ωB97M-V//ωB97X-D3(BJ) predicts that gaseous RuMe2 (name: dimethylruthenium) (remark: not checked against measurements) has a vertical ionization energy of 7.49 eV, an adiabatic ionization energy of 7.39 eV and a vertical electron affinity of 0.59 eV.
PBE0-D3(BJ)//ωB97X-D3(BJ) predicts that gaseous SnClI (name: chloroiodotin) (remark: not checked against measurements) has a vertical ionization energy of 9.27 eV, an adiabatic ionization energy of 9.12 eV and an adiabatic electron affinity of 1.78 eV.
CCSD(T)//ωB97X-D3(BJ) predicts that gaseous SiEt2Cl (name: chlorodiethylsilicon) (remark: not checked against measurements) has a vertical ionization energy of 7.66 eV, an adiabatic ionization energy of 6.56 eV, a vertical electron affinity of 0.85 eV and an anion vertical detachment energy of 2.30 eV.
B2GP-PLYP-D3(BJ)//ωB97X-D3(BJ) gives gaseous MoSCl4 (name: tetrachlorosulfidomolybdenum) (remark: not checked against measurements; spin-contaminated) a vertical ionization energy of 10.71 eV.
B2GP-PLYP-D3(BJ)//ωB97X-D3(BJ) predicts that gaseous SiMe2Br (name: bromodimethylsilicon) (remark: not checked against measurements) has a vertical ionization energy of 7.75 eV, an adiabatic ionization energy of 6.65 eV, a vertical electron affinity of 0.79 eV, an adiabatic electron affinity of 1.57 eV and an anion vertical detachment energy of 2.25 eV.
CCSD(T)//ωB97X-D3(BJ) predicts that gaseous AlH(nBu) (name: butylhydridoaluminium) (remark: not checked against measurements) has a vertical ionization energy of 6.97 eV, a vertical electron affinity of 0.59 eV, an adiabatic electron affinity of 1.05 eV and an anion vertical detachment energy of 1.31 eV.
B2GP-PLYP-D3(BJ)//ωB97X-D3(BJ) gives gaseous InMe2(NCO) (name: (isocyanato)dimethylindium) (remark: not checked against measurements) a vertical ionization energy of 9.78 eV, an adiabatic ionization energy of 8.93 eV, an adiabatic electron affinity of 0.95 eV and an anion vertical detachment energy of 1.88 eV.
CCSD(T)//ωB97X-D3(BJ) gives gaseous TeH(NEtMe) (name: (ethylmethylamido)hydridotellurium) (remark: not checked against measurements) a vertical ionization energy of 8.28 eV, an adiabatic electron affinity (the anion is in loosely held pieces) of 0.63 eV and an anion vertical detachment energy (the anion is in loosely held pieces) of 2.34 eV.
CCSD(T)//ωB97X-D3(BJ) predicts that gaseous GaH2Me (name: dihydrido(methyl)gallium) has a vertical ionization energy of 10.46 eV.
r²SCAN-D4//ωB97X-D3(BJ) predicts that gaseous Ge(SH)4 (name: tetrakis(sulfanyl)germane) (remark: not checked against measurements) has a vertical ionization energy of 8.83 eV, an adiabatic ionization energy of 8.76 eV, an adiabatic electron affinity of 1.23 eV and an anion vertical detachment energy of 2.50 eV.
ωB97M-V//ωB97X-D3(BJ) gives gaseous c-Si5H10 (name: cyclopentasilane) a vertical ionization energy of 9.40 eV, an adiabatic ionization energy of 8.75 eV and an adiabatic electron affinity of 0.26 eV.
CCSD(T)//ωB97X-D3(BJ) gives gaseous RuHF2 (name: difluorohydridoruthenium) (remark: not checked against measurements) a vertical ionization energy of 10.71 eV, an adiabatic ionization energy of 10.65 eV, a vertical electron affinity of 1.89 eV, an adiabatic electron affinity of 2.00 eV and an anion vertical detachment energy of 2.12 eV.
B2GP-PLYP-D3(BJ)//ωB97X-D3(BJ) predicts that gaseous SnF4(py) (name: tetrafluoro(pyridine)tin) (remark: not checked against measurements) has a vertical ionization energy of 11.05 eV, an adiabatic ionization energy (the cation is in loosely held pieces) of 10.24 eV, a vertical electron affinity of 0.64 eV, an adiabatic electron affinity of 1.39 eV and an anion vertical detachment energy of 2.95 eV.
ωB97M-V//ωB97X-D3(BJ) predicts that gaseous C2H3Cl (name: chloroethylene) has a vertical ionization energy of 10.00 eV and an adiabatic ionization energy of 9.75 eV.
CCSD(T)//ωB97X-D3(BJ) gives gaseous PH2F (name: fluorophosphine) a vertical ionization energy of 10.69 eV.
B2GP-PLYP-D3(BJ)//ωB97X-D3(BJ) predicts that gaseous InCl2(OMe) (name: dichloro(methoxo)indium) (remark: not checked against measurements) has a vertical ionization energy of 10.49 eV, an adiabatic ionization energy of 9.63 eV, a vertical electron affinity of 0.87 eV, an adiabatic electron affinity of 2.10 eV and an anion vertical detachment energy of 3.33 eV.
CCSD(T)//ωB97X-D3(BJ) predicts that gaseous C3H6 (name: propene) has a vertical ionization energy of 10.04 eV and an adiabatic ionization energy of 9.69 eV.
B2GP-PLYP-D3(BJ)//ωB97X-D3(BJ) gives gaseous VO (name: vanadium monoxide) (remark: not checked against measurements; spin-contaminated) a vertical ionization energy of 7.26 eV, a vertical electron affinity of 0.94 eV, an adiabatic electron affinity of 0.96 eV and an anion vertical detachment energy of 0.97 eV.
r²SCAN-D4//ωB97X-D3(BJ) predicts that gaseous LaCl2(OMe) (name: dichloro(methoxo)lanthanum) (remark: not checked against measurements) has a vertical ionization energy of 9.46 eV, an adiabatic ionization energy of 9.14 eV, a vertical electron affinity of 1.00 eV, an adiabatic electron affinity of 1.06 eV and an anion vertical detachment energy of 1.18 eV.
B2GP-PLYP-D3(BJ)//ωB97X-D3(BJ) gives gaseous SnMe3(CF3) (name: trimethyl(trifluoromethyl)tin) (remark: not checked against measurements) a vertical ionization energy of 10.27 eV and an adiabatic ionization energy of 9.02 eV.
PBE0-D3(BJ)//ωB97X-D3(BJ) predicts that gaseous AlMe2(OSiH3) (name: dimethyl(siloxo)aluminium) (remark: not checked against measurements) has a vertical ionization energy of 9.56 eV, an adiabatic ionization energy of 9.02 eV, an adiabatic electron affinity of 0.21 eV and an anion vertical detachment energy of 1.08 eV.
ωB97M-V//ωB97X-D3(BJ) predicts that gaseous Si(OtBu) (name: (tert-butoxo)silicon) (remark: not checked against measurements) has a vertical ionization energy of 6.15 eV, an adiabatic ionization energy of 5.68 eV, a vertical electron affinity of 0.14 eV, an adiabatic electron affinity of 0.31 eV and an anion vertical detachment energy of 0.44 eV.
PBE0-D3(BJ)//ωB97X-D3(BJ) gives gaseous InBr3(thf) (name: tribromo(tetrahydrofuran)indium) (remark: not checked against measurements) a vertical ionization energy of 9.62 eV, an adiabatic ionization energy of 9.09 eV, a vertical electron affinity of 0.44 eV, an adiabatic electron affinity of 1.63 eV and an anion vertical detachment energy of 2.57 eV.
r²SCAN-D4//ωB97X-D3(BJ) predicts that gaseous AlMe2(dmp) (name: (3-dimethylaminopropyl)dimethylaluminium) (remark: not checked against measurements) has a vertical ionization energy of 8.06 eV and an adiabatic ionization energy of 7.20 eV.